Task: estimate the DFT (r2SCAN) result for the (110) facet of HfZr₃VN₅ (I4mm) (4.5 Å film) (remark: not the ground state).
Answer: DOS near EF (about ±0.2 eV) 0.402 states/eV per atom, degree of spin polarisation around EF -8.30 % and maximum spin magnetic moment on a single atom 1.789 Bohr magnetons